Experimentally, unstrained ZrGe2 (oC12 (ZrSi2), Cmcm) has a band gap of 0 eV (a metal, no gap).
Q: What does PBEsol give for zirconium digermanide (Cmcm) (uniaxially strained by +1.2% along [100])?
A: The computed band gap Eg is 0.00 eV.

Task: estimate the HSE06 result for a sheet of CdZn3O4.
Answer: computed band gap Eg 2.40 eV

Task: estimate the rVV10 result for ZnPbO2 (P4mm) (+2% uniaxial strain along [100]).
Answer: computed band gap Eg 1.59 eV

Q: What does WC give for ZnMg2O3 (Immm) ((010)-plane biaxial strain: +1%)?
A: The computed band gap Eg is 2.52 eV.